crystal; symmetry; system; lab value; theory; calculated bandgap [eV]
Cd3 S1 Se2(010) surface; Cc; 12.7-Å-thick slab; -; GGA-PBEsol; 1.19
Mg1 N1 Zr2(11-20) surface; R3m; 9.8-Å-thick slab; -; HSE; 0.00
C40 niobium digermanide(0001) surface; -; 9.0-Å-thick slab; bulk NbGe2 (CrSi2 type, P6222): band gap = 0 eV (metallic, no gap); HSE; 0.00
Ge1 O4 Ra2(001) surface; I4/mmm; 13.3-Å-thick slab; -; HSE; 2.88
silica; -; film with its surfaces parallel to the (10-11) planes, roughly 14 angstroms thick; -; HSE; 3.93
Fe1 Ni4 Pd1(100) surface; C2/m; 3.8-Å-thick slab; -; HSE; 0.00
Au3InAl; P21/m; (010) surface, 4.3 Å film; -; GGA-PBEsol; 0.00
Co3 Cu3 Ta2(010) surface; Cm; 7.2-Å-thick slab; -; DFT-LDA; 0.00
nickel diselenide; P-3m1; 2D sheet, number of layers: 2; -; HISS; 0.00
Rh3 Sn1(10-10) surface; P6₃/mmc; 9.6-Å-thick slab; -; r²SCAN; 0.00
B1 Pd2(010) surface; Pnnm; 10.2-Å-thick slab; -; optB88-vdW; 0.00
Ga8 Pt6 Si1(0001) surface; R-3; 10.5-Å-thick slab; -; HSE12s; 0.00
chalcopyrite copper gallium telluride(110) surface; I-42d; 6.4-Å-thick slab; bulk CuGaTe2 (chalcopyrite, I-42d): band gap = 1.23 eV; HSE; 0.89
K2 Se1 Sn1 Te1; P2₁/m; -; -; r2SCAN+D3(BJ); 1.03
TaNbNi2Al4; Cm; (010) surface, 9.4 Å film; -; BEEF-vdW; 0.00
Hg1 Tl1(110) surface; Pm-3m; 13.3-Å-thick slab; -; LDA (VWN); 0.00